* Ti2Ta5Nb5 (space group C2/m): DFT-r2SCAN D(EF) with spin-orbit interaction 1.42 per eV per atom, cohesive energy per atom with spin-orbit coupling (SOC) 6.53 eV per atom